Calculated properties

## bare Mo(110) versus amorphous HfO2 with 6.7 OH per nm², initial uptake of tetrakis(dimethylamido)hafnium after the inhibitor (dimethylamino)trimethylsilane (100 Pa; a layer with a one-molecule gap in each cell wherever it stays), precursor at 10 Pa
transition-state theory on r²SCAN+rVV10 (no better than guessing on published processes) results
remark: this method missed its lab check on sticking probabilities; first steps on ideal surfaces, not a film's selectivity; one patch of a glass that a learned potential made; this approach missed its lab check on selectivity; uptake on HfO2 is rough; uptake on Mo(110) may be too high
log10 uptake rate on Mo(110) minus log10 uptake rate on HfO<sub>2</sub> at 150 °C: 0.0
log10 uptake rate on Mo(110) minus log10 uptake rate on HfO<sub>2</sub> at 250 °C: 0.0